At the DFT (PBEsol) level, FeO (Fm-3m) shows a net magnetization of 1.99 μB per atom.

At the DFT (PBEsol) level, Cu3NiPt (R3m, #160) (+3% biaxial strain in the (0001) plane, other dimensions held) shows a net magnetization of 0.09 μB per atom.

According to r2SCAN meta-GGA, TaFe2 (Fd-3m) (on the lattice of ZrFe2) has a net magnetization of 1.52 μB per atom.

According to r2SCAN meta-GGA, spinel iron thiochromite (Fd-3m, #227) (-1.5% biaxial strain in the (001) plane) (remark: not the ground state) has a net magnetization of 1.43 μB per atom. In experiments on unstrained FeCr2S4 (spinel, Fd-3m), the saturation moment per atom is 0.227 μB.

At the AM05 level, manganese diboride (P6/mmm, #191) (+1.5% biaxial strain in the (0001) plane) shows a net magnetization of 0.00 μB per atom. In the lab, unstrained MnB2 (AlB2 type, P6/mmm) shows a saturation moment per atom of 0.0633 μB.

At the DFT (PBE) level, NiCo3SiGe (Pm, #6) (+4.5% biaxial strain in the (010) plane, other dimensions held) shows a net magnetization of 0.33 μB per atom.

According to rSCAN, RhCo (P3m1) (-2.4% biaxial strain in the (0001) plane) has a net magnetization of 1.09 μB per atom.

At the DFT (PBE) level, Al4Mn (Im-3m, #229) (on the lattice of MnGa4) shows a net magnetization of 0.00 μB per atom.

According to RPBE, Co3PtSiS2 (R-3m, #166) (at 5 GPa) has a net magnetization of 0.30 μB per atom.

At the DFT (PBE) level, CoYAs (P63/mmc, #194) shows a net magnetization of 0.00 μB per atom.

According to DFT-LDA, VInS2Se2 (Cm, #8) (+2.25% uniaxial strain along [001], other dimensions held) has a net magnetization of 0.32 μB per atom.

At the DFT-LDA level, Sr2FeNbO6 (P4/mmm) shows a net magnetization of 0.36 μB per atom.

According to DFT (PBE), Co3V (I4/mmm, #139) has a net magnetization of 0.56 μB per atom.

According to PW91, rock salt chromium mononitride (remark: not the ground state) has a net magnetization of 1.04 μB per atom.

At the RPBE level, Mn2IrBa3O9 (R3m, #160) (-1.5% biaxial strain in the (0001) plane) shows a net magnetization of 0.05 μB per atom.

At the DFT (PBE) level, MnCaSe3 (I4/m, #87) (remark: not the ground state; doubtful: the cell's symmetry or starting geometry may have kept it from a lower structure) shows a net magnetization of 0.00 μB per atom.

According to DFT (PBE), Mo3MnP4 (P-6m2, #187) has a net magnetization of 0.08 μB per atom.

According to HSE06 hybrid DFT, GaSc3Cu2O8 (R-3m, #166) has a net magnetization of 0.14 μB per atom.

At the DFT (PBEsol) level, MnCa3O4 (C2/m, #12) shows a net magnetization of 0.62 μB per atom.

At the DFT (PBEsol) level, AlFeBi2O6 (R3, #146) (+0.75% uniaxial strain along [0001]) (remark: not the ground state) shows a net magnetization of 0.50 μB per atom.

According to DFT (PBE), a freestanding sheet of chromium oxide bromide (-3% biaxial strain in its plane) has a net magnetization of 1.00 μB per atom.

According to r2SCAN meta-GGA, ordered Ru2Ge0.5Si0.5 (P-6m2, #187) has a net magnetization of 0.40 μB per atom.

At the DFT (PBEsol) level, TiTaO4 (I41md) shows a net magnetization of 0.13 μB per atom.

According to r2SCAN+rVV10, iron(III) antimonate (F222, #22) (+2.4% biaxial strain in the (100) plane) has a net magnetization of 0.00 μB per atom.

According to DFT-LDA, ReWS4 (P-6m2, #187) (at 3 GPa) has a net magnetization of 0.00 μB per atom.

At the DFT (PBE) level, CoFeB2 (P21/m, #11) (-0.75% uniaxial strain along [010]) shows a net magnetization of 0.27 μB per atom.

According to mBJ, tavorite LiHFePO5 (spins ferromagnetic) has a net magnetization of 0.56 μB per atom.

At the r2SCAN meta-GGA level, GaTlCo4O7 (P63/mmc, #194) shows a net magnetization of 0.00 μB per atom.

At the DFT (PBEsol) level, B2 CuTi (Pm-3m, #221) shows a net magnetization of 0.41 μB per atom.

According to PBE+U, ordered Cd0.5Zn0.5Fe2O4 (Pmmn, #59) has a net magnetization of 0.00 μB per atom.

At the revPBE level, a freestanding sheet of ordered FeSe0.5Te0.5 shows a net magnetization of 0.92 μB per atom.

At the DFT (PBE) level, VTi (I41/amd, #141) (on the lattice of TiNb) shows a net magnetization of 0.35 μB per atom.